At the r2SCAN level, orthorhombic TiCoRhIr (Pmmm) shows a wavelength (dip in reflectance) of 720 nm and a reflectance (dip in reflectance) of 57 %. According to r2SCAN, tetragonal Ni$_2$TaIn (P4/mmm) has a wavelength (dip in reflectance) of 660 nm and a reflectance (dip in reflectance) of 42 %. At the r2SCAN level, tetragonal Ba$_2$Ag$_3$Al$_4$Ge (P$\bar{4}$m2) shows a wavelength (dip in reflectance) of 460 nm and a reflectance (dip in reflectance) of 47 %. According to r2SCAN+rVV10, monoclinic NbPt$_2$Se$_3$ (P2$_1$/m) has a wavelength (dip in reflectance) of 740 nm and a reflectance (dip in reflectance) of 38 %. According to r2SCAN, rhombohedral Sc$_2$GeP (R$\bar{3}$m) has a wavelength (dip in reflectance) of 510 nm and a reflectance (dip in reflectance) of 40 %. According to r2SCAN, orthorhombic Zr$_3$RhCu$_2$ (Cmmm) has a wavelength (dip in reflectance) of 420 nm and a reflectance (dip in reflectance) of 35 %. According to r2SCAN, tetragonal Mg$_4$AgGa$_5$ (P4/mmm) has a wavelength (dip in reflectance) of 580 nm and a reflectance (dip in reflectance) of 68 %. At the r2SCAN level, tetragonal Ti$_3$Rh$_4$Cu (P4/mmm) shows a wavelength (dip in reflectance) of 570 nm and a reflectance (dip in reflectance) of 51 %. According to r2SCAN, orthorhombic Zn$_4$Ga$_9$Al$_{11}$ (Cmmm) has a wavelength (dip in reflectance) of 660 nm and a reflectance (dip in reflectance) of 85 %. At the r2SCAN+rVV10 level, La2CoGaBi (P4/mmm) shows a wavelength (dip in reflectance) of 510 nm and a reflectance (dip in reflectance) of 48 %. According to r2SCAN, tetragonal HfTiMoRh (P4mm) has a wavelength (dip in reflectance) of 390 nm and a reflectance (dip in reflectance) of 48 %. At the r2SCAN level, tetragonal Ba$_2$PdPt$_4$As$_3$ (P$\bar{4}$m2) shows a wavelength (dip in reflectance) of 620 nm and a reflectance (dip in reflectance) of 43 %. According to r2SCAN, ZnAs (Imm2) has a wavelength (dip in reflectance) of 450 nm and a reflectance (dip in reflectance) of 33 %. According to r2SCAN, cubic Li$_2$AuGe (F$\bar{4}$3m) has a wavelength (dip in reflectance) of 490 nm and a reflectance (dip in reflectance) of 9 %. According to r2SCAN, tetragonal ScNi$_5$Al$_2$ (I4/mmm) has a wavelength (dip in reflectance) of 720 nm and a reflectance (dip in reflectance) of 54 %. According to r2SCAN, tetragonal Cu$_2$AuZn (P4/mmm) has a wavelength (dip in reflectance) of 460 nm and a reflectance (dip in reflectance) of 50 %. At the r2SCAN level, trigonal MgZrAu$_2$Zn$_2$ (P$\bar{3}$m1) shows a wavelength (dip in reflectance) of 560 nm and a reflectance (dip in reflectance) of 45 %. According to r2SCAN, tetragonal Sr$_2$Cu$_4$AuSb$_3$ (P$\bar{4}$m2) has a wavelength (dip in reflectance) of 520 nm and a reflectance (dip in reflectance) of 39 %. At the r2SCAN level, orthorhombic La$_2$NiPdZn$_4$ (Amm2) shows a wavelength (dip in reflectance) of 700 nm and a reflectance (dip in reflectance) of 52 %. According to r2SCAN, tetragonal SrCu$_9$Ga$_4$ (I4/mcm) has a wavelength (dip in reflectance) of 610 nm and a reflectance (dip in reflectance) of 56 %. At the r2SCAN+rVV10 level, orthorhombic AgMgTe$_2$ (Amm2) shows a wavelength (dip in reflectance) of 500 nm and a reflectance (dip in reflectance) of 15 %. At the r2SCAN level, tetragonal La$_2$Au$_4$Ga$_3$Ge (P$\bar{4}$m2) shows a wavelength (dip in reflectance) of 400 nm and a reflectance (dip in reflectance) of 41 %. According to r2SCAN, BaAu2Zn2 (P4/nmm) has a wavelength (dip in reflectance) of 570 nm and a reflectance (dip in reflectance) of 57 %. According to r2SCAN, tetragonal Ag$_{12}$AlSn$_3$ (P4/mmm) has a wavelength (dip in reflectance) of 480 nm and a reflectance (dip in reflectance) of 56 %. At the r2SCAN level, tetragonal Sc$_2$CrAlC (P4/mmm) shows a wavelength (dip in reflectance) of 500 nm and a reflectance (dip in reflectance) of 41 %. At the r2SCAN level, cubic CaAgAu$_4$ (F$\bar{4}$3m) shows a wavelength (dip in reflectance) of 530 nm and a reflectance (dip in reflectance) of 53 %. According to r2SCAN+rVV10, rhombohedral LaYAs$_2$ (R$\bar{3}$m) has a wavelength (dip in reflectance) of 520 nm and a reflectance (dip in reflectance) of 33 %. According to r2SCAN, tetragonal Mg$_2$HfPt$_9$ (P4/mmm) has a wavelength (dip in reflectance) of 680 nm and a reflectance (dip in reflectance) of 52 %. At the r2SCAN level, tetragonal CaCuAgGe$_2$ (I$\bar{4}$m2) shows a wavelength (dip in reflectance) of 650 nm and a reflectance (dip in reflectance) of 35 %. At the r2SCAN level, tetragonal LaNiRuAs$_2$ (P4/nmm) shows a wavelength (dip in reflectance) of 570 nm and a reflectance (dip in reflectance) of 44 %. According to r2SCAN, LaAg4ZnAl2 (R-3m) has a wavelength (dip in reflectance) of 420 nm and a reflectance (dip in reflectance) of 50 %. According to r2SCAN+rVV10, rhombohedral Nb$_2$CS$_2$ (R$\bar{3}$m) has a wavelength (dip in reflectance) of 700 nm and a reflectance (dip in reflectance) of 28 %.